Within AM05, AgCrS2 (C2/m) (-1.2% biaxial strain in the (001) plane) is found to have a total magnetic moment per atom of 0.0 μB per atom.

Within PET-OMat-S (machine-learned potential), Zr2HfCN2 (P3m1) is found to have a softest optical mode frequency at q = 0 (negative if unstable) of 112.4 1/cm.

A 2D form of CdZnP2S6 (+2% equibiaxial in-plane strain) was studied in PET-OMat-S (machine-learned potential), where its strain energy equals 6.258 meV per atom and its mean in-plane 2D stress (positive = tensile) equals 1.464 N/m.

Within PBE, W3Ta2ZrC6 (Cm) is found to have a D(E) averaged from about 0.4 eV below to about 0.4 eV above EF of 0.374 states/eV per atom.

Within r2SCAN, HfTi2W3N6 (P3m1) is found to have a D(E) averaged from about 0.4 eV below to about 0.4 eV above EF of 0.360 states/eV per atom.

Within PBE, InZr2C (P63/mmc) (at the lattice parameters of Ti2InC) is found to have a mean nearest-neighbor separation of 2.382 Å and a ⟨d⟩ from the Zr site to its 3 NNs of 2.194 Å.

hcp Ag (P63/mmc) (+1.5% biaxial strain in the (11-20) plane) was studied in LDA, where its D(E) averaged from about 0.2 eV below to about 0.2 eV above EF equals 0.292 states/eV per atom and its Fermi-surface average of vF equals 13.12 10⁵ m/s.

Within LDA, NbTeF2 (P4/mmm) (+1.2% (001) biaxial strain) is found to have a cell volume per atom of 22 A^3/atom.

Within PBEsol, a 2D form of MoSSe is found to have a ΔHf of -0.6 eV/atom.

NbW5 (Cmmm) was studied in PBEsol, where its cell volume per atom equals 16 A^3/atom.

MoWS3Se (P3m1) (+1.5% uniaxial strain parallel to [1-100]) was studied in PBE+D3(BJ), where its cell volume per atom equals 18 A^3/atom.

Within HSE06@PBE, In2AlN3 (Imm2) (-2.4% uniaxial strain along [001]) is found to have a calculated minimum direct band gap of 1.636 eV.